First-principles data

| crystal | system | theory | remark | ¹⁷O QCC (C_Q) [MHz] |
|---|---|---|---|---|
| reduced-density amorphous InGaZnO4 (ρ = 4.75 g cm⁻³) | O atom (bonded to 1 In, 1 Ga and 1 Zn at 1.83 to 2.12 Å), defect-free quenched configuration #8 | r²SCAN with semicore states | such values missed their lab check; a learned potential made the glass | 5.13 |